First-principles data

zircon (ZrSiO4), O-site B
functional: DD-RSH-CAM
remark: a further charge may be stable
highest stable charge: 5 e

ordered In0.25Al0.75As [P-43m, cubic], In-site Ba, chemically ordered alloy
functional: HSE06
remark: a charge may not be stable; not checked against measurements
highest stable charge: 2 e

ordered AlSb0.125As0.875 [F-43m, cubic], Sb-site Ge, chemically ordered alloy
functional: DD-RSH-CAM
remark: this method missed its lab check
highest stable charge: 0.00 e
lowest stable charge: -1 e

cubic SrTiO3 [Pm-3m], Rh on Ti's site
functional: HSE06
highest stable charge: 2 e
lowest stable charge: -1 e

ordered In0.25Al0.75P [P-43m, cubic], P-site Br, chemically ordered alloy
functional: r²SCAN with HSE06 band edges
remark: a further charge may be stable
highest stable charge: 2 e
lowest stable charge: 0.00 e

ordered Mg0.5Zn0.5Se [P-4m2, tetragonal], Zn-site Be, chemically ordered alloy
functional: DD-RSH-CAM
remark: a charge may not be stable; a further charge may be stable
highest stable charge: 2 e
lowest stable charge: 0.00 e

ordered Ga0.5Al0.5Sb [P-4m2, tetragonal], Si in an interstitial position, chemically ordered alloy
functional: DD-RSH-CAM
remark: a lower state may be missing; a further charge may be stable; this method missed its lab check
highest stable charge: 2 e

stibnite (Sb2S3), Sb-site Y, 4c Wyckoff site, 5 S neighbors, mean distance 2.70 Å
functional: r²SCAN+rVV10 with HSE06 band edges
remark: a lower state may be missing; a further charge may be stable
highest stable charge: 2 e
lowest stable charge: -2 e